{"formula": "amorphous In-Zn oxide (In:Zn = 1:3)", "case": "O atom (bonded to 1 In and 3 Zn; 2.98 Å from the defect) at interstitial H (charge -1; as a hydroxyl; nearest metals In at 2.4 Å, Zn at 2.5 Å, Zn at 2.6 Å, Zn at 2.8 Å and Zn at 2.9 Å)", "xc": "r2SCAN", "remark": "such values missed their lab check; a learned potential made the glass; it may ionize in a larger cell; metals trap two of the electrons, and in HSE06 such forms are almost never as stable as charge +1; includes a lasting rearrangement of the glass", "C_Q (e²qQ/h) of ¹⁷O [MHz]": 3.18, "EFG asymmetry parameter η": 0.38}